Within DD-PBE0 on HSE06 geometries, a Mn-for-Ga substitution in GaN (charge +1, spin 3/2, about Cs symmetry, nucleus: Ga with 4 N at 1.93 to 2.00 Å, 3.16 Å from the atom with the most spin, mean of 2 alike) (remark: the isotropic part lacks core polarization) is found to have a gallium-69 contact hyperfine constant of 13.5 MHz and an axial hyperfine coupling constant b of ⁶⁹Ga (with A∥ = a + 2b) of 0.80 MHz.
The In-Mg pair (In$_\text{Ga}$–Mg$_\text{Ga}$) in β-Ga$_{2}$O$_{3}$ [#12] (charge +1, spin 1, on the Ga site with 6 O at a mean 2.00 Å and the Ga site with 6 O at a mean 2.00 Å, about C1 symmetry, nucleus: Ga with 6 O at 1.93 to 2.10 Å, 4.93 Å from the atom with the most spin) was studied in DD-PBE0 on HSE06 geometries (remark: the isotropic part lacks core polarization), where its gallium-69 contact hyperfine constant equals -20.0 MHz and its axial hyperfine coupling constant b of ⁶⁹Ga (with A∥ = a + 2b) equals 0.21 MHz.
Within DD-PBE0 on HSE06 geometries, the O-H pair (O$_\text{As}$–H$_\text{i}$) in GaAs (charge +1, spin 1/2, about Cs symmetry, nucleus: Ga with 1 H at 2.26 Å and 3 As at 2.43 to 2.45 Å, with the most spin) (remark: this charge is never the stable one; the isotropic part lacks core polarization) is found to have a gallium-69 contact hyperfine constant of 774 MHz and an axial hyperfine coupling constant b of ⁶⁹Ga (with A∥ = a + 2b) of 88.6 MHz.